First-principles data

formula; system; functional; remark; electric quadrupole coupling constant C_Q of the O-17 nucleus [MHz]
amorphous InGaZnO4; "O atom (bonded to 2 Ga and 1 Zn; 2.73 Å from the defect) at interstitial H (charge -1; as H on metal; nearest metals In at 1.9 Å, In at 1.9 Å, Ga at 2.8 Å, Ga at 2.8 Å and Zn at 3.2 Å)"; LAK on r²SCAN geometries; "such values missed their lab check; a learned potential made the glass; usually not the lowest form at this charge; includes a lasting rearrangement of the glass"; 4.64